Relaxed structures from a DFT study of interstitial H near the interface of SiO2 on the polar faces of Al0.25Ga0.75N

They can include metastable forms and reference structures, such as a clean host or a free molecule. Learned potentials proposed many of the starting structures, and made any amorphous part.

A periodic cell (Al20Ga59H7N75O73Si33, charge +1), relaxed in HSE06:
267
Lattice="11.4786 0 0 -0.4415 11.4701 0 0.8757 -0.6175 24.9292" pbc="T T T"
N 8.489 7.175 0.502
N 2.297 8.832 0.46
N 4.62 11.059 0.596
N 9.399 4.152 0.696
N 3.293 5.712 0.727
N 0.158 6.439 0.717
N 5.419 7.93 0.696
N 6.236 4.888 0.755
N 1.877 0.408 0.886
N 10.368 1.13 0.945
N 7.22 1.9 0.882
N 1.031 3.388 0.861
N 10.75 9.557 0.858
N 7.779 10.319 0.862
N 4.13 2.689 0.963
Ga 10.29 7.706 1.237
Ga 4.09 9.296 1.217
Ga 3.743 0.842 1.314
Ga 11.151 4.692 1.342
Ga 8.025 5.402 1.253
Ga 1.919 7.026 1.269
Ga 7.214 8.509 1.311
Al 1.048 10.058 1.285
Ga 6.787 0.08 1.355
Ga 9.008 2.389 1.413
Ga 2.785 3.969 1.428
Al 5.016 6.17 1.378
Al 9.483 10.851 1.442
Al 0.589 1.65 1.466
Ga 5.904 3.166 1.506
N 8.033 5.444 3.246
N 10.273 7.713 3.22
N 4.106 9.222 3.225
N 1.101 9.975 3.207
N 6.772 0.083 3.31
N 3.727 0.85 3.291
N 0.624 1.639 3.331
N 11.168 4.685 3.29
N 5.005 6.213 3.282
N 1.971 7.005 3.26
N 7.158 8.479 3.263
N 9.443 10.789 3.319
N 8.971 2.401 3.36
N 5.907 3.2 3.42
N 2.807 3.992 3.365
Ga 1.951 0.322 3.866
Ga 10.322 1.119 3.925
Ga 4.12 2.65 3.943
Ga 1.03 3.434 3.941
Ga 9.39 4.206 3.921
Al 6.318 4.97 3.917
Al 3.261 5.743 3.905
Ga 0.165 6.474 3.868
Ga 8.51 7.215 3.888
Al 5.421 7.982 3.859
Al 2.384 8.75 3.876
Ga 10.78 9.494 3.855
Ga 7.658 10.268 3.909
Ga 4.571 11.014 3.913
Ga 7.206 1.868 3.965
N 1.941 0.333 5.817
N 6.325 4.964 5.819
N 3.234 5.746 5.814
N 8.52 7.236 5.848
N 5.415 8.017 5.777
N 2.405 8.727 5.808
N 10.773 9.503 5.811
N 10.317 1.105 5.869
N 7.188 1.832 5.905
N 4.113 2.642 5.89
N 0.996 3.438 5.876
N 9.441 4.209 5.872
N 0.187 6.44 5.851
N 7.622 10.301 5.878
N 4.597 11.001 5.886
Ga 0.621 1.617 6.449
Ga 8.977 2.395 6.44
Ga 2.78 3.95 6.449
Al 11.183 4.685 6.447
Al 1.928 6.97 6.411
Ga 10.304 7.728 6.435
Al 4.143 9.245 6.433
Ga 1.061 10.023 6.426
Ga 9.431 10.772 6.433
Al 6.763 0.08 6.471
Ga 3.699 0.834 6.467
Ga 5.894 3.179 6.48
Ga 8.079 5.452 6.507
Ga 5.011 6.237 6.486
Ga 7.173 8.497 6.477
N 11.183 4.648 8.34
N 1.932 6.945 8.323
N 6.761 0.097 8.378
N 3.672 0.872 8.434
N 0.656 1.57 8.397
N 8.971 2.382 8.365
N 5.866 3.216 8.444
N 2.811 3.906 8.393
N 10.277 7.748 8.389
N 4.181 9.219 8.353
N 1.075 10.08 8.395
N 9.44 10.756 8.39
N 8.036 5.429 8.47
N 5.063 6.233 8.491
N 7.133 8.468 8.46
Ga 10.317 1.114 8.917
Al 4.118 2.666 8.933
Ga 0.12 6.443 8.918
Ga 2.385 8.748 8.889
Al 1.949 0.354 9.018
Ga 7.208 1.901 9.011
Ga 1.036 3.375 9.033
Ga 9.416 4.153 9.016
Ga 3.282 5.668 9.018
Ga 10.799 9.507 9.015
Ga 7.649 10.27 8.964
Ga 4.56 11.026 9.001
Al 6.319 4.938 9.128
Ga 8.517 7.221 9.072
Al 5.415 7.991 9.119
N 10.305 1.126 10.827
N 4.09 2.706 10.78
N 0.156 6.474 10.849
N 2.367 8.672 10.825
N 9.433 4.087 10.941
N 7.698 10.274 10.923
N 1.975 0.364 10.976
N 7.259 1.892 10.969
N 0.991 3.286 10.991
N 3.211 5.709 11.012
N 8.532 7.233 11.03
N 10.849 9.545 11.024
N 4.532 11.005 11.004
N 6.315 4.918 11.098
Al 1.882 6.939 11.14
N 5.349 8.073 11.14
Ga 9.479 10.821 11.32
Ga 3.776 0.968 11.423
Ga 6.785 0.108 11.509
Al 9.024 2.343 11.547
Ga 11.203 4.659 11.519
Al 0.54 1.511 11.556
Ga 5.824 3.065 11.583
Ga 2.751 3.875 11.649
Ga 7.209 8.521 11.564
Al 3.932 9.321 11.642
Ga 1.185 10.027 11.556
Ga 8.159 5.385 11.651
Ga 10.344 7.72 11.698
Ga 4.972 6.197 11.801
O 11.651 0.826 13.134
O 5.146 2.021 13.054
O 2.64 9.695 13.086
O 9.299 2.055 13.234
H 2.817 3.784 13.172
O 11.38 5.179 13.244
H 10.464 7.882 13.228
O 6.904 -0.216 13.265
O 8.7 5.369 13.375
O 7.563 8.914 13.522
O 5.03 6.12 13.634
Si 10.291 1.045 13.997
H 7.999 8.232 14.05
O 9.03 11.042 14.037
Si 10.09 5.274 14.185
Si 7.492 10.498 14.178
Si 5.23 2.325 14.656
O 3.34 7.749 14.683
Si 2.959 9.302 14.685
O 6.395 3.47 14.802
O 4.274 10.187 14.907
Si 4.185 6.394 14.984
O 3.748 2.746 15.146
O 10.157 4.017 15.188
O 3.044 5.264 15.227
O 10.111 6.569 15.197
O 10.708 1.508 15.479
O 5.66 1.073 15.577
O 6.797 10.428 15.624
O 1.176 3.319 15.677
Si 2.718 3.793 15.824
O 1.824 9.537 15.802
O 7.79 5.592 15.924
Si 5.27 10.97 15.898
Si 11.097 3.005 16
Si 7.142 4.085 16.107
Si 8.985 6.649 16.339
O 5.092 6.582 16.353
O 8.635 8.254 16.493
O 8.161 3.01 16.742
O 10.897 9.652 16.659
O 5.959 4.278 17.194
Si 0.945 9.399 17.174
O 3.005 3.828 17.389
Si 9.454 9.391 17.355
O 4.772 10.615 17.373
O 10.641 3.101 17.562
O 8.588 10.737 17.605
Si 5.606 5.772 17.702
O 9.493 6.193 17.793
O 1.06 7.95 17.929
Si 9.095 2.969 18.078
O 1.418 10.553 18.227
O 6.94 6.288 18.518
Si 3.131 4.63 18.764
O 4.396 5.649 18.751
O 9.83 8.9 18.85
Si 5.343 -0.426 18.931
Si 8.461 0.042 18.939
O 8.912 1.58 18.854
O 1.825 5.559 18.972
Si 8.441 5.774 18.962
O 6.884 -0.048 19.113
O 8.594 4.161 19.069
O 4.479 0.926 19.156
Si 1.38 7.079 19.289
Si 1.663 -0.368 19.758
O 3.361 3.445 19.821
O 4.443 9.757 19.817
O 2.079 1.178 19.976
O 2.614 7.82 20.013
Si 3.554 1.871 20.109
Si 9.926 9.838 20.181
O 8.629 10.78 20.248
O 11.164 10.863 20.156
O 8.914 6.48 20.322
O 11.579 6.907 20.288
Si 3.257 9.117 20.728
O 2.116 10.259 20.802
Si 10.192 7.132 21.08
O 10.026 8.725 21.323
O 4.299 1.906 21.537
O 5.797 -0.228 22.092
O 3.63 8.675 22.249
Si 5.231 1.171 22.61
O 10.109 6.475 22.587
O 5.366 4.223 23.223
O 6.142 8.641 23.173
O 11.478 4.281 23.298
O 1.566 7.305 23.259
O 10.206 1.918 23.395
O 6.417 1.955 23.391
O 8.782 4.107 23.399
O 2.763 4.701 23.355
O 7.398 6.261 23.409
O 1.55 0.871 23.527
Ga 6.02 10.382 23.524
O 8.205 -0.563 23.593
O 4.671 6.625 23.56
O 8.725 8.331 23.588
Si 2.703 8.375 23.566
Ga 7.018 3.726 23.731
Ga 1.199 5.565 23.689
Si 8.953 6.747 23.693
O 2.002 9.854 23.702
O 10.336 10.345 23.651
O 4.131 0.634 23.752
Si 10.21 3.462 23.806
Si 6.149 7.24 23.848
Ga 11.281 0.59 23.891
Si 4.21 5.085 23.852
Si 8.863 9.855 24.022
Si 2.716 -0.065 24.057
H 8.061 1.253 24.788
H 1.934 2.748 24.767
H 11.571 9.04 24.768
H 5.108 2.109 24.88

A periodic cell (Al20Ga59H7N75O73Si33, net moment 1 μB), relaxed in HSE06:
267
Lattice="11.4786 0 0 -0.4415 11.4701 0 0.8757 -0.6175 24.9292" pbc="T T T"
N 2.29 8.845 0.424
N 8.483 7.195 0.499
N 4.61 11.065 0.57
N 9.385 4.167 0.661
N 6.231 4.903 0.722
N 3.283 5.724 0.693
N 0.145 6.453 0.68
N 5.418 7.939 0.664
N 7.206 1.913 0.849
N 1.018 3.401 0.827
N 10.744 9.572 0.822
N 7.769 10.329 0.831
N 1.864 0.42 0.855
N 10.357 1.147 0.913
N 4.117 2.705 0.939
Ga 8.015 5.416 1.234
Ga 1.906 7.037 1.235
Ga 10.283 7.723 1.215
Ga 4.081 9.301 1.19
Ga 6.777 0.095 1.327
Ga 3.73 0.855 1.288
Ga 11.136 4.706 1.31
Al 5.005 6.181 1.349
Ga 7.203 8.523 1.295
Al 1.038 10.071 1.259
Al 0.576 1.665 1.438
Ga 8.992 2.404 1.381
Ga 2.769 3.985 1.4
Al 9.473 10.866 1.41
Ga 5.893 3.181 1.476
N 8.009 5.458 3.215
N 4.981 6.228 3.247
N 1.946 7.022 3.22
N 10.25 7.731 3.186
N 7.132 8.496 3.234
N 4.081 9.236 3.188
N 1.075 9.994 3.174
N 6.746 0.101 3.273
N 3.7 0.865 3.258
N 0.602 1.656 3.299
N 8.945 2.419 3.321
N 2.781 4.009 3.332
N 11.141 4.701 3.252
N 9.418 10.806 3.281
N 5.883 3.217 3.385
Ga 1.925 0.339 3.846
Ga 0.137 6.49 3.838
Al 5.395 7.997 3.832
Al 2.356 8.767 3.842
Ga 10.753 9.511 3.828
Ga 10.294 1.138 3.891
Ga 7.181 1.886 3.938
Ga 4.095 2.666 3.912
Ga 1.002 3.453 3.912
Ga 9.365 4.221 3.895
Al 6.293 4.986 3.891
Al 3.235 5.76 3.875
Ga 8.486 7.231 3.858
Ga 7.63 10.287 3.88
Ga 4.546 11.031 3.883
N 5.378 8.036 5.737
N 1.899 0.353 5.796
N 10.275 1.129 5.823
N 4.077 2.658 5.849
N 0.956 3.462 5.839
N 9.405 4.228 5.838
N 6.289 4.981 5.782
N 3.195 5.765 5.775
N 0.146 6.461 5.807
N 8.483 7.254 5.804
N 2.363 8.75 5.763
N 10.73 9.523 5.774
N 7.579 10.323 5.83
N 4.558 11.021 5.846
N 7.152 1.852 5.871
Al 6.724 0.1 6.444
Ga 3.665 0.855 6.441
Ga 0.568 1.644 6.419
Ga 8.939 2.415 6.422
Ga 2.744 3.965 6.415
Al 11.144 4.71 6.421
Al 1.885 6.994 6.37
Ga 10.26 7.746 6.409
Ga 7.139 8.519 6.447
Al 4.102 9.264 6.396
Ga 1.013 10.037 6.4
Ga 9.383 10.799 6.394
Ga 5.856 3.198 6.457
Ga 8.041 5.475 6.479
Ga 4.974 6.257 6.46
N 6.705 0.12 8.338
N 8.924 2.406 8.339
N 2.766 3.916 8.346
N 11.137 4.682 8.307
N 1.873 6.981 8.265
N 4.125 9.239 8.301
N 9.371 10.792 8.325
N 3.624 0.893 8.408
N 0.584 1.605 8.359
N 5.814 3.236 8.41
N 7.99 5.452 8.426
N 5.014 6.254 8.443
N 10.218 7.765 8.351
N 7.097 8.494 8.403
N 1 10.094 8.37
Al 1.878 0.385 8.931
Ga 10.248 1.12 8.922
Al 4.074 2.693 8.919
Ga 0.072 6.478 8.903
Ga 2.339 8.766 8.854
Ga 7.158 1.922 8.993
Ga 0.988 3.411 9.002
Ga 9.366 4.182 8.994
Ga 3.217 5.696 8.96
Ga 10.68 9.536 8.976
Ga 7.597 10.295 8.956
Ga 4.519 11.026 8.978
Al 6.277 4.961 9.098
Ga 8.457 7.242 9.065
Al 5.383 8.022 9.082
N 10.237 1.135 10.825
N 4.039 2.709 10.78
N 11.576 6.514 10.829
N 2.291 8.721 10.804
N 1.877 0.384 10.876
N 7.211 1.919 10.933
N 9.389 4.125 10.91
N 3.107 5.717 10.904
N 7.624 10.316 10.871
N 0.946 3.323 10.952
N 6.289 4.931 11.044
N 8.476 7.246 11.008
N 5.319 8.128 11.02
N 10.694 9.576 10.968
N 4.459 11.006 10.981
Al 1.823 6.971 11.144
Ga 3.676 0.943 11.269
Ga 1.015 10.046 11.277
Ga 6.719 0.131 11.489
Al 0.478 1.561 11.488
Al 8.971 2.384 11.52
Ga 11.152 4.695 11.496
Ga 9.35 10.86 11.486
Ga 5.794 3.106 11.579
Ga 2.705 3.917 11.628
Ga 7.16 8.56 11.625
Ga 8.113 5.417 11.655
Ga 4.9 6.254 11.737
Ga 10.258 7.744 11.694
Al 3.91 9.281 11.666
O 11.695 0.953 13.098
O 5.256 2.217 13.122
O 9.318 2.178 13.211
H 2.769 3.884 13.161
O 11.314 5.189 13.231
H 10.472 7.896 13.21
O 2.943 9.357 13.194
O 6.882 -0.066 13.254
O 8.636 5.291 13.402
O 7.502 8.946 13.395
O 9.049 11.087 13.678
Si 10.301 1.115 13.907
Si 7.468 10.435 13.992
Si 10.041 5.255 14.2
O 5.459 6.174 14.431
Si 5.316 2.402 14.718
H 6.378 6.09 14.716
Si 3.123 9.264 14.817
O 6.449 3.544 14.999
O 4.287 10.331 15.055
O 3.81 2.775 15.199
O 10.214 4.026 15.243
O 10.052 6.547 15.22
O 3.583 7.789 15.215
O 10.715 1.505 15.422
O 3.168 5.297 15.5
O 6.929 10.497 15.525
O 5.776 1.155 15.632
Si 4.33 6.431 15.573
O 1.255 3.325 15.758
O 1.816 9.527 15.768
Si 5.435 11.048 15.912
Si 11.16 2.978 15.999
Si 2.806 3.777 15.956
O 7.745 5.603 16.062
Si 7.191 4.064 16.321
Si 8.976 6.65 16.402
O 8.612 8.226 16.618
O 10.877 9.636 16.719
O 8.266 3.015 16.894
O 5.069 6.577 17.02
Si 0.957 9.396 17.147
Si 9.438 9.364 17.434
O 5.059 10.684 17.432
O 3.147 3.725 17.52
O 6.067 4.203 17.474
O 10.768 3.007 17.582
O 8.546 10.69 17.731
O 9.522 6.143 17.838
O 1.101 7.967 17.953
Si 9.256 2.907 18.181
Si 5.694 5.611 18.175
O 1.437 10.56 18.191
Si 3.134 4.52 18.911
O 1.9 5.561 18.887
O 7.057 6.127 18.903
O 9.832 8.841 18.917
Si 5.421 -0.344 18.976
O 9.076 1.521 18.964
Si 8.496 0.027 19.074
O 4.467 0.963 19.139
Si 8.622 5.69 19.108
O 8.85 4.09 19.223
O 4.51 5.332 19.221
O 6.923 0.102 19.324
Si 1.506 7.079 19.269
Si 1.655 -0.468 19.744
O 4.466 9.837 19.836
O 2.828 7.74 19.921
O 3.064 3.339 19.977
O 2.103 1.028 20.101
O 11.14 10.859 20.105
Si 3.519 1.81 20.163
Si 9.952 9.791 20.228
O 9.156 6.418 20.427
O 11.785 6.916 20.373
O 8.631 10.694 20.363
Si 3.317 9.075 20.691
O 2.031 10.046 20.747
Si 10.396 7.128 21.166
O 10.19 8.714 21.382
O 4.367 1.915 21.526
O 5.791 -0.238 22.107
O 3.659 8.662 22.229
Si 5.262 1.174 22.617
O 10.251 6.507 22.694
O 6.171 8.637 23.136
O 5.361 4.202 23.209
O 1.572 7.32 23.228
O 11.508 4.245 23.274
O 2.763 4.73 23.316
O 10.188 1.92 23.366
O 6.453 1.955 23.388
O 8.793 4.121 23.352
O 7.441 6.271 23.383
O 1.547 0.885 23.494
O 4.707 6.615 23.52
O 8.744 8.345 23.548
Si 2.705 8.392 23.532
Ga 6.022 10.367 23.522
O 8.201 -0.554 23.57
O 2.023 9.879 23.649
O 10.334 10.364 23.63
O 4.128 0.669 23.742
Ga 7.03 3.74 23.706
Ga 1.188 5.578 23.657
Si 8.992 6.768 23.694
Si 10.211 3.465 23.774
Si 4.214 5.089 23.82
Si 6.176 7.239 23.816
Ga 11.279 0.607 23.864
Si 2.716 -0.044 24.03
Si 8.862 9.867 23.996
H 1.919 2.762 24.733
H 11.564 9.053 24.732
H 8.04 1.267 24.755
H 5.088 2.132 24.857

A periodic cell (Al20Ga59H7N75O73Si33, charge -1), relaxed in HSE06:
267
Lattice="11.4786 0 0 -0.4415 11.4701 0 0.8757 -0.6175 24.9292" pbc="T T T"
N 8.535 7.194 0.52
N 2.352 8.851 0.474
N 4.684 11.089 0.597
N 9.467 4.171 0.693
N 3.356 5.731 0.731
N 0.219 6.452 0.73
N 5.466 7.966 0.706
N 6.294 4.91 0.753
N 1.945 0.433 0.903
N 10.44 1.147 0.94
N 7.292 1.927 0.873
N 1.102 3.407 0.864
N 10.812 9.578 0.864
N 7.845 10.36 0.876
N 4.203 2.707 0.955
Ga 4.15 9.332 1.24
Ga 3.813 0.866 1.334
Ga 8.089 5.415 1.267
Ga 1.982 7.046 1.288
Ga 10.357 7.726 1.253
Ga 7.273 8.544 1.328
Al 1.112 10.081 1.303
Ga 6.849 0.113 1.368
Ga 9.083 2.409 1.421
Ga 2.86 3.985 1.437
Ga 11.22 4.708 1.361
Al 5.082 6.196 1.386
Al 0.659 1.673 1.481
Ga 5.976 3.188 1.509
Al 9.555 10.874 1.46
N 8.129 5.463 3.244
N 10.368 7.738 3.223
N 4.198 9.252 3.231
N 1.193 10 3.211
N 6.864 0.113 3.31
N 3.819 0.874 3.298
N 0.718 1.664 3.335
N 11.263 4.707 3.298
N 5.098 6.239 3.282
N 2.064 7.034 3.26
N 7.251 8.505 3.266
N 9.542 10.814 3.324
N 9.069 2.423 3.357
N 6.003 3.221 3.413
N 2.902 4.016 3.365
Ga 2.043 0.344 3.891
Ga 10.421 1.143 3.948
Ga 9.488 4.225 3.941
Al 6.417 4.99 3.921
Al 3.354 5.77 3.914
Ga 0.263 6.5 3.888
Ga 8.61 7.237 3.898
Al 5.517 8.01 3.873
Al 2.479 8.78 3.895
Ga 10.88 9.519 3.881
Ga 7.756 10.299 3.92
Ga 4.669 11.044 3.937
Ga 7.308 1.894 3.981
Ga 4.219 2.674 3.959
Ga 1.126 3.455 3.962
N 2.058 0.355 5.826
N 6.45 4.979 5.805
N 3.345 5.78 5.806
N 0.318 6.473 5.849
N 8.652 7.256 5.839
N 5.539 8.045 5.775
N 2.528 8.762 5.809
N 10.902 9.53 5.819
N 10.444 1.133 5.872
N 7.318 1.857 5.906
N 4.236 2.667 5.889
N 1.116 3.464 5.885
N 9.567 4.23 5.878
N 7.751 10.332 5.861
N 4.724 11.031 5.892
Al 2.056 7.016 6.441
Al 6.902 0.103 6.491
Ga 3.816 0.858 6.49
Ga 0.745 1.638 6.489
Ga 9.109 2.412 6.478
Ga 6.024 3.197 6.498
Ga 2.906 3.982 6.458
Al 11.311 4.724 6.463
Ga 8.201 5.475 6.517
Ga 5.134 6.252 6.475
Ga 10.436 7.756 6.465
Ga 7.315 8.531 6.477
Al 4.266 9.274 6.454
Ga 1.188 10.048 6.481
Ga 9.558 10.801 6.46
N 11.332 4.709 8.338
N 2.086 7.015 8.342
N 6.934 0.12 8.377
N 3.814 0.899 8.431
N 0.813 1.599 8.419
N 9.128 2.396 8.39
N 6.017 3.224 8.446
N 2.965 3.951 8.379
N 5.209 6.232 8.437
N 10.439 7.774 8.394
N 7.319 8.5 8.419
N 4.341 9.249 8.356
N 1.23 10.106 8.433
N 9.592 10.788 8.378
N 8.173 5.443 8.46
Al 4.257 2.691 8.936
Ga 10.476 1.112 9.001
Ga 7.365 1.911 9.05
Ga 1.184 3.429 9.018
Ga 9.572 4.179 9.023
Ga 3.422 5.723 9.025
Ga 0.288 6.496 8.98
Al 5.613 7.983 9.044
Ga 2.556 8.806 8.99
Ga 7.831 10.295 9.033
Ga 4.731 11.076 9.007
Al 2.105 0.376 9.089
Al 6.456 4.954 9.129
Ga 8.681 7.239 9.073
Ga 10.925 9.55 9.082
N 4.234 2.729 10.763
N 10.507 1.144 10.879
N 1.171 3.399 10.936
N 9.602 4.122 10.923
N 0.364 6.536 10.908
N 5.607 7.987 10.942
N 2.143 0.389 11.032
N 7.418 1.911 11.013
N 3.37 5.772 10.986
N 8.723 7.21 10.998
N 2.637 8.769 10.966
N 10.979 9.56 11.003
N 7.887 10.283 10.954
N 4.744 11.059 10.966
N 6.443 4.92 11.095
Al 2.081 7.035 11.252
Ga 3.951 0.994 11.523
Al 0.75 1.644 11.542
Ga 11.359 4.712 11.548
Al 4.38 9.289 11.464
Ga 7.009 0.105 11.576
Al 9.215 2.375 11.569
Ga 5.956 3.065 11.562
Ga 2.917 3.939 11.613
Ga 8.3 5.397 11.629
Ga 7.42 8.489 11.584
Ga 9.648 10.845 11.649
Ga 10.499 7.776 11.733
Ga 1.255 10.041 11.689
Ga 5.122 6.231 11.786
O 5.058 1.897 13.018
H 2.997 3.907 13.134
H 4.863 9.364 13.138
O 0.56 1.54 13.235
O 9.437 2.123 13.247
O 11.369 5.157 13.299
H 10.474 7.852 13.259
O 6.972 -0.242 13.353
O 8.671 5.184 13.371
O 7.209 8.587 13.418
O 1.496 9.43 13.397
O 9.786 11.085 13.455
O 4.904 6.196 13.623
Si 10.585 1.145 13.86
Si 6.269 9.766 13.89
Si 10.047 5.206 14.2
Si 5.076 2.24 14.623
O 6.255 3.368 14.746
O 3.242 7.866 14.666
Si 2.378 9.245 14.708
O 3.369 10.542 14.8
Si 4.04 6.474 14.96
O 3.623 2.764 15.094
O 2.92 5.304 15.213
O 9.978 6.531 15.175
O 10.103 4.002 15.268
O 5.789 9.855 15.419
O 10.724 1.44 15.463
O 5.43 0.964 15.556
O 1.085 3.348 15.778
Si 2.622 3.821 15.807
O 7.608 5.55 15.841
Si 4.584 10.894 15.804
Si 11.016 2.931 16.024
Si 6.985 4.046 16.03
O 1.589 9.23 16.094
Si 8.796 6.614 16.249
O 4.908 6.592 16.376
O 8.392 8.186 16.465
O 8.008 2.986 16.676
O 10.639 9.637 16.716
O 5.795 4.251 17.115
Si 0.623 9.321 17.343
Si 9.16 9.345 17.296
O 4.185 10.599 17.325
O 2.969 3.822 17.371
O 8.233 10.662 17.481
O 10.483 2.959 17.58
Si 5.444 5.73 17.673
O 9.303 6.139 17.718
Si 8.915 2.893 18.017
O 0.702 7.9 18.134
O 1.104 10.51 18.364
O 6.782 6.22 18.502
Si 4.987 -0.443 18.836
Si 8.136 -0.025 18.812
O 8.611 1.506 18.773
Si 2.992 4.583 18.768
O 4.279 5.573 18.787
O 9.524 8.895 18.82
O 6.551 -0.132 18.908
Si 8.291 5.704 18.901
O 8.441 4.09 19.022
O 1.676 5.504 18.974
O 4.211 0.943 19.135
Si 1.2 6.994 19.375
O 3.095 3.39 19.849
O 4.141 9.79 19.809
Si 1.377 -0.441 19.898
O 2.471 7.716 20.064
O 1.888 1.075 20.179
Si 3.342 1.833 20.17
Si 9.612 9.813 20.153
O 8.294 10.736 20.151
O 8.78 6.373 20.286
O 10.854 10.846 20.262
O 11.445 6.808 20.413
Si 3.041 9.062 20.745
O 1.802 10.095 20.896
Si 10.006 7.077 21.067
O 9.744 8.667 21.27
O 4.226 1.886 21.529
O 5.824 -0.205 22.07
O 3.581 8.667 22.23
Si 5.228 1.187 22.574
O 10.013 6.461 22.585
O 5.404 4.271 23.212
O 6.133 8.675 23.175
O 6.413 1.99 23.339
O 11.499 4.324 23.282
O 1.565 7.33 23.311
O 10.28 1.933 23.391
O 8.811 4.084 23.405
O 2.801 4.722 23.366
O 7.396 6.278 23.439
O 1.607 0.88 23.531
Ga 6.055 10.423 23.514
O 8.248 -0.543 23.587
O 4.682 6.663 23.577
Si 2.726 8.381 23.595
O 8.714 8.353 23.647
O 10.374 10.353 23.631
Ga 7.045 3.743 23.729
Ga 1.234 5.58 23.706
Si 8.942 6.769 23.738
O 2.044 9.868 23.745
O 4.18 0.636 23.756
Si 10.255 3.477 23.807
Ga 11.338 0.594 23.893
Si 4.248 5.113 23.863
Si 6.161 7.28 23.865
Si 8.905 9.882 24.04
Si 2.768 -0.051 24.081
H 8.143 1.274 24.779
H 2.004 2.767 24.771
H 11.638 9.055 24.775
H 5.182 2.115 24.871
